First-principles data

Crystal & Space group & Functional & Result \\
\hline
Sc4P3Se & Cmmm & r²SCAN & volume 19.1 A^3/atom \\
InGaF4 & C2/c & r²SCAN & ΔE_f -2.56 eV atom⁻¹ \\